Calculated properties

crystal	symmetry	functional	abs(m<sub>spin</sub>) on W (SOC) [Bohr magnetons]
Sr2ZrWO6	P-1	r2SCAN+U	0.87